| Compound | Theory | Total energy change from the initial state [eV] |
|---|---|---|
| Si: silicon with 2 B added and 1 Si removed, structure f05052 | PBEsol | -0.23 |